Calculated properties

At the ωB97M-V without VV10//ωB97X-D3(BJ) level, gaseous ZrF4 (name: zirconium tetrafluoride) (remark: not checked against measurements) shows an average static electronic dipole polarizability of 5.20 Å3.
At the r2SCAN with HSE06 band edges level, Ag on Si's site in zinc-blende GeSi in F-43m (in the growth that favours it most, with chemical potentials relative to the elements of 0 eV for Ag and 0 eV for Si) (remark: the defect may not keep this charge in a larger cell; not checked against measurements) shows a defect formation energy at the valence band maximum (q = -3) of 5.70 eV.
At the r2SCAN meta-GGA level, interstitial B in OsAl in Pm-3m (most stable site, B next to 2 Al and 4 Os) shows a d$_{min}$(B-Al) of 1.96 Å, a d$_{min}$(B-Os) of 2.07 Å and a d(B–nearest ideal Al site) of 1.50 Å.
At the r2SCAN+rVV10 level, a free-standing (011) film of 4 cation layers cut from monoclinic (P21/c) HfO2 (bare) (remark: not checked against measurements) shows a γ$_{surf}$ (mean of both faces) of 1.91 J/m2, an energy with respect to the bulk monoclinic (P21/c) phase of 1109.2 meV per cation and a magnitude of the vacuum-level step across the film of 0.00 eV.
At the rev-vdW-DF2 level, a 6-atom molybdenum cluster on the bare (0001) face of β-Si$_3$N$_4$ (lowest-energy geometry found, no chemical reaction with the support) (remark: the same calculation in r2SCAN+rVV10 missed its lab check; an atom lies within the surface; a cluster reacted with the surface in this method; the surface is metastable, as it has a lower form; the flat form isn't level) shows an average adatom–adatom binding energy per atom of the cluster, isolated-adatom reference (positive = attractive) of -0.03 eV, a binding energy of one atom to the rest of the adsorbed cluster, relative to an isolated adatom (positive if bound) of -0.04 eV, a formation energy per atom with respect to bulk metal of 1.10 eV, a binding energy per atom relative to free atoms (positive = bound) of 5.66 eV, a fragmentation energy into adsorbed clusters of 4 and 2 atoms of -1.67 eV and a fragmentation energy into adsorbed clusters of 3 and 3 atoms of -1.49 eV.
According to LC-ωPBE-D3(BJ)/SMD//B3LYP-D4 with no outer waters, the conversion of [Hg(NH$_3$)$_3$(H$_2$O)$_2$]²⁺ to [Hg(NH$_3$)$_4$]²⁺ in water with uptake of one NH$_3$ and loss of 2 H$_2$O (remark: the same calculation in ωB97M-V/SMD missed its lab check; the method's mean absolute error on like measurements is 8.8 log units) has a log10 of the association constant at 25 °C of 5.7.
According to RPBE//rev-vdW-DF2, Ru2P in Pnma (remark: not checked against measurements; has imaginary modes) has a formation enthalpy (from solid Ru and black phosphorus) of -0.40 eV atom⁻¹.
At the ωB97M-V/SMD//B3LYP-D4 level, Si-N bond scission by aqueous H$_3$PO$_4$ in Si(NHSiH$_3$)$_3$-NH$_2$ (a model cluster for Si3N4) (3 additional explicit H₂O, etchant at 1 mol L⁻¹, associative reaction path) (remark: this method missed its lab check; ωB97M-V's Si-N barriers are far below those from measured etch rates) shows an effective activation Gibbs energy at 25 °C (maximum rise above the lowest preceding minimum, reactants included) of 23.8 kJ mol⁻¹ and a lg(k/s⁻¹) per bond from Eyring theory at 25 °C and c(etchant) = 1 mol/L of 8.6.